| crystal | space group | system | functional | energy relative to the unstrained cell [meV/atom] | mean in-plane stress, positive in tension [GPa] |
|---|---|---|---|---|---|
| 21H-SiC | P3m1 | +2% biaxial strain in the (0001) plane, other dimensions held | SevenNet-0 (machine-learned potential) | 13.06 | 9.556 |